Simulation summary

- half-Heusler TiIrSb (F-43m): r2SCAN meta-GGA net magnetic moment μ 0.0 μB per atom
- W2In2O5 (P21): r2SCAN meta-GGA net magnetic moment μ 0.0 μB per atom
- MoLiAsS (R3m): r2SCAN+rVV10 net magnetic moment μ 0.0 μB per atom
- Mo2MgCaN4 (P63/mmc): r2SCAN meta-GGA net magnetic moment μ 0.0 μB per atom
- Ti2Cr3S6 (R-3): r2SCAN meta-GGA net magnetic moment μ 1.0 μB per atom
- BiNa3O4 (P2/c): r2SCAN meta-GGA net magnetic moment μ 0.0 μB per atom
- Cs2SbH (P4/nmm): r2SCAN+rVV10 net magnetic moment μ 0.0 μB per atom
- FeCuGe (Pbcm): r2SCAN meta-GGA net magnetic moment μ 0.0 μB per atom
- CrC3O6 (R-3): r2SCAN+U+rVV10 net magnetic moment μ 0.0 μB per atom
- Mo4Cr2O9 (P-3): r2SCAN+U net magnetic moment μ 0.0 μB per atom
- RhScFeMnO6 (P3m1): r2SCAN+U net magnetic moment μ 0.0 μB per atom
- Zn3GaN3 (P21/m): r2SCAN meta-GGA net magnetic moment μ 0.0 μB per atom
- Zn3Pt4Cs2 (Ibam): r2SCAN meta-GGA net magnetic moment μ 0.0 μB per atom
- Sn2Sc2O5 (P-1): r2SCAN+rVV10 net magnetic moment μ 0.0 μB per atom
- Zr3O (R-3): r2SCAN meta-GGA net magnetic moment μ 0.0 μB per atom
- NiZrN2 (P3m1): r2SCAN meta-GGA net magnetic moment μ 0.0 μB per atom